| compound | space group | case | functional | remark | result |
|---|---|---|---|---|---|
| Y3Si2N3O4 | I-4m2 | - | HSE06 | - | theoretical E_gap 2.77 eV |
| triclinic Li2CaMgBr5Cl | P1 | - | PBEsol | - | reciprocal of the direction-averaged inverse hole effective mass 1.152 mₑ; Hill shear modulus 13.44 GPa; Hill Young's modulus EH 34.79 GPa; highest Γ-point phonon frequency of the simulation cell 296.3 1/cm; alloy formation enthalpy from the R3 parent compounds Li2CaMgCl6 and Li2CaMgBr6 0.865 meV atom⁻¹; VRH Poisson's ratio 0.294 |
| trigonal Cd4Zn2SSe5 | P3m1 | - | PBEsol | - | reciprocal of the direction-averaged inverse hole effective mass 0.238 mₑ; Hill shear modulus 17.90 GPa; Hill Young's modulus EH 48.54 GPa; elastic constant C11 79.01 GPa; elastic constant C12 44.62 GPa |
| tetragonal AuAg4 | I4/m | - | PET-OMat-S (machine-learned potential) | - | formation energy from the elements -0.05 eV per atom |
| tetragonal GaAlN2 | P4/nmm | (001) in-plane biaxial strain of +0.8% | sX-LDA | - | theoretical E_gap 2.92 eV |
| tetra-auricupride (AuCu) | - | uniaxial strain ε = +1% along [100] | PBEsol | without LO-TO splitting | highest phonon wavenumber at q = 0 (without LO–TO splitting) 202 1/cm |
| tetragonal Fe4Pd5 | I4/mmm | - | mBEEF | - | net magnetization 1.61 μB/atom |
| PoTe3Se8 | P2/m | - | PET-MAD-S 1.6+D3(BJ) (machine-learned potential) | - | average volume per atom 28.0 Å^3/atom |